Calculated properties

## surface reaction CH2CH(ads) → C2H2(ads) + H(ads) on ScSi(010) with mixed Sc/Si termination (c < a < b)
rev-vdW-DF2 results
remark: this method missed its lab check
activation barrier from the adsorbed reactant: 1.08 eV

## amorphous mixed oxide of indium, gallium and zinc in the atomic proportions 3:1:1, O atom (bonded to 2 In and 1 Zn; 3.71 Å from the defect) at an O vacancy holding one H (charge +1; as H on metal; the missing O was bonded to 2 In and 1 Zn; nearest metals In at 1.9 Å, In at 2.2 Å, Zn at 3.0 Å, Ga at 3.2 Å and In at 3.7 Å)
LAK on r²SCAN geometries results
remark: such values missed their lab check; a learned potential made the glass; includes a lasting rearrangement of the glass
quadrupole coupling C_Q of ¹⁷O: 4.09 MHz

## amorphous In-Ga-Zn oxide (In:Ga:Zn = 1:3:2), Ga atom (bonded to 4 O at 1.81 to 1.91 Å), defect-free, quenched sample 4
HSE06 on r²SCAN geometries results
remark: such values missed their lab check; a learned potential made the glass; the sign means little, as η is near 1
quadrupole coupling C_Q of ⁷¹Ga: -15.5 MHz

## the gas-phase dissociation B(iPr)Cl2 → BCl2 + iPr
ωB97M-V//ωB97X-D3(BJ) results
remark: not checked against measurements
bond dissociation energy at 0 K: 4.29 eV

## Hf0.5Zr0.5O2 in the polar orthorhombic Pca2_1 structure with Gd replacing 3.12% and Ga replacing 3.12% of the cations, charge-balanced by vacancies on 1.56% of the O sites, stress-free, one quasi-random Hf15Zr15GdGaO63 cell
r²SCAN+rVV10 results
remark: not checked against measurements
Hill bulk modulus: 213 GPa
Hill shear modulus: 101 GPa

## hydroxylated α-Al2O3(0001) surface with 15.3 bridging OH groups per nm², Ti atom (bonded to 4 O, and to O of the surface) of intact adsorbed Ti(OiPr)4, coverage 0.73 per nm²
HSE06 ΔSCF on r²SCAN+rVV10 geometries results
remark: not checked against measurements; less sure, as electrons probably drifted into a level that the hole pulls down; less sure for a transition metal in a compound
core-level Ti 2p3/2 binding-energy shift (relative to Ti bonded to 4 O in gaseous Ti(OiPr)4): -0.23 eV

## bare TiN(100), reaction [C4H9S]* + Ru(chd)(CO)3 → [C4H9S]Ru(chd)(CO)2* + CO (Ru(chd)(CO)3 = tricarbonyl(1,3-cyclohexadiene)ruthenium) at a full inhibitor layer of butanethiol (bound by BuSH → C4H9S* + ½ H2; 5.6 per nm²), 1.78 nm² cell, gas at 10 Pa
transition-state theory on optB88-vdW//r²SCAN+rVV10 results
remark: not checked against measurements; from a constrained structure, not a true saddle; its electronic state is in doubt; the reference layer relaxed to a lower form; with estimated vibrations
log10 of the rate constant of the reaction from the adsorbed state in s⁻¹ (250 °C): -43.2

## a-HfO2 on monolayer MoS2, O atom (bonded to 2 Hf at 1.92 to 1.97 Å with an angle of 136°; 6.6 Å into the amorphous HfO2 from the interface) in a stack
PBEsol ΔSCF on HSE06+D3(BJ) geometries results
remark: atoms' shifts narrowly missed their lab check; one small model of the interface
core-level O 1s binding-energy shift (relative to the mean line inside the amorphous HfO2): -0.50 eV
initial-state part of the O 1s shift (relative to the mean line inside the amorphous HfO2): -0.45 eV
final-state (screening) part of the O 1s shift (relative to the mean line inside the amorphous HfO2): -0.05 eV

## Y2Ni2Sn in Immm, r2SCAN structure, axes a < b < c
PBEsol + Boltzmann transport with a constant relaxation time results
remark: the same calculation in r2SCAN missed its lab check on Hall coefficients for a constant mean free path; a component's sign depends on the scattering that is assumed
ordinary weak-field Hall coefficient at 295 K (negative if electron-like) (field along a): -3.61 ×10⁻¹⁰ m³/C
ordinary weak-field Hall coefficient at 295 K (negative if electron-like) (field along b): -3.31 ×10⁻¹⁰ m³/C
ordinary weak-field Hall coefficient at 295 K (negative if electron-like) (field along c): -1.28 ×10⁻¹⁰ m³/C
ordinary weak-field Hall coefficient at 295 K (negative if electron-like) (averaged over directions): -2.73 ×10⁻¹⁰ m³/C

## 2H-WSe2 in P6_3/mmc, P_i defect
HSE results
remark: a lower state may be missing; this method missed its lab check
transition level above valence band (0/-1): 0.38 eV
transition level below conduction band (0/-1): 1.14 eV

## the gas-phase dissociative electron attachment e⁻ + BO → B⁻ + O
ωB97M-V//ωB97X-D3(BJ) results
remark: not checked against measurements
thermochemical threshold energy at 0 K: 7.94 eV

## gas-phase dissociative electron attachment e⁻ + RuCpCl(CO)2 → RuCp(CO)2⁻ + Cl
r²SCAN-D4//ωB97X-D3(BJ) results
remark: not checked against measurements
thermochemical threshold energy at 0 K: 1.46 eV

## amorphous HfO2 with 6.7×10¹⁴ OH/cm², reaction Hf(NMe2)4 → HfC8H24N4(H)* (in which the surface's O-H bond parts, with what it took from the surface in brackets; Hf(NMe2)4 = tetrakis(dimethylamido)hafnium) at a full inhibitor layer of 2,2,6,6-tetramethyl-3,5-heptanedione (enol) (bound by Hthd + OH* → C11H19O2* + H2O; 1.7 per nm²), 1.19 nm² cell
rev-vdW-DF2//r²SCAN+rVV10 results
remark: not checked against measurements; one patch of a glass that a learned potential made
transition-state energy (relative to the separated reactants): 1.21 eV
activation barrier (from the adsorbed state): 1.78 eV
shift of the transition-state energy by the inhibitor (inhibited less uninhibited surface, each at its best site): 3.09 eV
reaction energy (from the separated reactants to the adsorbed products): -0.36 eV

## an adlayer of MoCp on Si-terminated Mo3Si(110), 1.35 nm² cell
RPBE//rev-vdW-DF2 results
remark: not checked against measurements; a forced packing, past saturation
mean formation energy per adsorbate (5.2 per nm², against Mo(s), CH4(g) and H2(g)): 7.44 eV

## Cu(hfac)(vtms) adsorbed on Cu(111), hfac: hexafluoroacetylacetonate, vtms: vinyltrimethylsilane, SiC5H12
rev-vdW-DF2 results
remark: this method missed its lab check
adsorption energy (negative if bound): -1.21 eV
formation energy (against Cu(s), CH4(g), SiH4(g), H2O(g), HF(g) and H2(g)): 11.71 eV

## wurtzite BeO in P63mc, Mg on Be's site, charge -2, no free-carrier scattering, 1e20 defects/cm³, averaged over directions
r²SCAN + T-matrix and Boltzmann transport results
remark: this method missed its lab check on dopants that give free carriers; the defect's scattering is probably a little low
lattice thermal conductivity at 200 K: 95.7 W/(m K)
lattice thermal conductivity at 400 K: 79.8 W/(m K)
lattice thermal conductivity at 600 K: 65.2 W/(m K)

## α-quartz SiO2 in P3_221, Pt_Si defect, net spin 1 μB at charge -1 and 0 μB at charge -2, in a metastable form at charge -2
HISS results
remark: such barriers missed their lab check, and real ones can be far lower
classical capture barrier from the configuration-coordinate curves (electron capture at charge -1): 0.62 eV
Marcus capture barrier (electron capture at charge -1): 0.64 eV

## perovskite SrTiO3 with 1 Mg_Ti and 2 Nb_Ti substitutions in 8 formula units, lowest arrangement found, stress-free, space group P1, pseudocubic axes a ≤ b ≤ c
PBEsol on r²SCAN+rVV10 geometries results
remark: this method missed its lab check; its symmetry isn't settled
optical permittivity along a: 5.70
optical permittivity along b: 5.69
optical permittivity along c: 5.58

## MgO in Fm-3m, H_i defect, charge -1, atom: O with 6 Mg at 1.97 to 2.24 Å, 2.1 Å from the defect
HSE06 ΔSCF on r²SCAN geometries results
remark: such values missed their lab check
core-level O 1s binding-energy shift (relative to the perfect crystal): -1.27 eV

## aqueous-phase deprotonation reaction [Fe(C6H5N3)(H2O)5]²⁺ → [Fe(C6H4N3)(H2O)5]⁺ + H⁺, ligand, in any protonation state: benzotriazole
ωB97M-V/SMD//B3LYP-D4 with 12 explicit outer waters results
remark: this method missed its lab check; the method's mean absolute error on like measurements is 1.6 log units
pKa at 25 °C: 5.1
standard Gibbs energy of reaction at 25 °C: 29.3 kJ/mol

## polar orthorhombic (Pca21) Hf0.5Zr0.5O2 with La on 6.25% of the cation sites, Sc on 6.25% of the cation sites and compensating vacancies on 3.12% of the O sites, stress-free, one quasi-random Hf14Zr14La2Sc2O62 cell
r²SCAN+rVV10 results
remark: not checked against measurements; the polar phase is strongly distorted
Hill bulk modulus: 205 GPa
Hill shear modulus: 87 GPa

## 2H-MoS2 in P6_3/mmc, C_S-C_S pair, 2H polytype, at the measured lattice, charge 0, atom: Mo with 2 C at 2.02 to 2.03 Å and 4 S at 2.40 Å, 2.0 Å from the defect
r²SCAN ΔSCF results
remark: such values missed their lab check, which had only other elements
core-level Mo 3d binding-energy shift (relative to the perfect crystal): -0.40 eV
initial-state part of the Mo 3d shift (relative to the perfect crystal): -0.40 eV
final-state (screening) part of the Mo 3d shift (relative to the perfect crystal): 0.00 eV

## polar orthorhombic (Pca21) ZrO2 with Gd on 12.5% of the cation sites, Ti on 6.25% of the cation sites and compensating vacancies on 3.12% of the O sites, stress-free, one quasi-random Zr26Gd4Ti2O62 cell
r²SCAN+rVV10 results
remark: the polar phase is strongly distorted
volume per cation site: 34.32 Å³
mean polar displacement of the anions from their fluorite sites: 0.211 Å

## Co-terminated fluorite CoSi2(100) with a flat, clean surface, primitive surface cell
PBEsol + Boltzmann transport results
remark: the same calculation in r2SCAN missed its lab check on pure metals
diffuseness 1 - p of electron scattering (share of drift momentum lost, 0 if specular): 0.368
added resistivity times thickness per surface of a thick film: 6.09 μΩ cm nm
diffuseness 1 - p of electron scattering (share of drift momentum lost, 0 if specular) (before relaxation): 0.378
added resistivity times thickness per surface of a thick film (if it were fully diffuse): 16.54 μΩ cm nm

## gaseous MnCl(CO)2, name: dicarbonylchloromanganese
binary-encounter-Bethe (BEB) theory on Hartree-Fock orbitals with an ωB97M-V threshold results
remark: not checked against measurements; Hartree-Fock's electronic state may differ from DFT's
total electron-impact ionization cross section at 50 eV: 10.0 Å²
total electron-impact ionization cross section at 70 eV: 10.9 Å²
total electron-impact ionization cross section at 100 eV: 11.0 Å²
total electron-impact ionization cross section at 200 eV: 9.35 Å²
total electron-impact ionization cross section at 500 eV: 5.85 Å²
total electron-impact ionization cross section at 1000 eV: 3.65 Å²

## surface decomposition of SiCl3F* to SiCl3* + F* on the Si termination of TaSi2(10-12)
optB88-vdW//rev-vdW-DF2 results
remark: the same calculation in rev-vdW-DF2 missed its lab check; the saddle is mainly another motion than the bond's breaking
activation barrier from the adsorbed reactant: 0.66 eV
energy of the transition state relative to the gas-phase reactant: 0.16 eV

## OH adlayer on the Si-terminated Mo5Si3(110) surface, 1.01 nm² cell
rev-vdW-DF2 results
work function (1.0 per nm²): 4.74 eV
mean Bader charge per adsorbate (1.0 per nm²): -0.56 e
work function (4.0 per nm²): 4.55 eV
mean Bader charge per adsorbate (4.0 per nm²): -0.68 e
work function (6.0 per nm²): 4.58 eV
mean Bader charge per adsorbate (6.0 per nm²): -0.72 e

## the gas-phase dissociative electron attachment e⁻ + PCl2(NEt2) → PCl(NEt2)⁻ + Cl
r²SCAN-D4//ωB97X-D3(BJ) results
remark: not checked against measurements
thermochemical threshold energy at 0 K: 2.34 eV

## amorphous ternary oxide containing indium and zinc in a mole ratio of 1 to 5, Zn atom (bonded to 3 O; to 4 O without the defect; 2.49 Å from the defect) at an O vacancy (charge 0; the missing O was bonded to 4 Zn; nearest metals Zn at 1.4 Å, Zn at 1.7 Å, Zn at 2.1 Å, Zn at 2.5 Å and Zn at 3.6 Å)
r²SCAN results
remark: such values missed their lab check; a learned potential made the glass
quadrupole coupling C_Q of ⁶⁷Zn: 46.6 MHz
field-gradient asymmetry η: 0.09

## reaction cyclo[CH(SiCl)CHCHCHCH]* → cyclo[CH(Si)CHCHCHCH]* + Cl* on Si-terminated hexagonal MoSi2(10-11)
r²SCAN+rVV10//rev-vdW-DF2 results
remark: not checked against measurements
reaction energy (each species adsorbed separately): -0.61 eV

## amorphous InGaZnO4, O atom (bonded to 2 Ga and 1 Zn; 2.77 Å from the defect) at an O vacancy (charge 0; the missing O was bonded to 3 In and 1 Ga; nearest metals In at 1.7 Å, In at 2.2 Å, Ga at 2.2 Å, In at 2.3 Å and Ga at 3.5 Å)
LAK on r²SCAN geometries results
remark: such values missed their lab check; a learned potential made the glass; it may ionize in a larger cell
quadrupole coupling C_Q of ¹⁷O: 4.37 MHz

## 4H-SiC in P63mc, vacancy of Si next to interstitial O, 4H polytype, charge +1, spin 1/2, on the hexagonal site of Si, about Cs symmetry, nucleus: Si with 4 C at 1.88 to 1.89 Å, 4.59 Å from the atom with the most spin
HSE results
remark: a lower, rearranged state exists; the isotropic part lacks core polarization
principal ²⁹Si hyperfine value (smallest in size): -4.76 MHz
principal ²⁹Si hyperfine value (middle in size): -4.89 MHz
principal ²⁹Si hyperfine value (largest in size): -8.66 MHz